Calculated properties

Compound  System  Theory  Remark  Energy of the transition state relative to the gas-phase reactant [eV]
the reaction CH3CH(CH3)OH* → CH3CH(CH2)OH* + H* on Ru(0001) precovered with 9.8 O per nm²  1.02 nm² cell  RPBE//rev-vdW-DF2  the barrier may be too high, as the path starts above the reactants' lowest state; any barrier to entering the layer is left out  1.10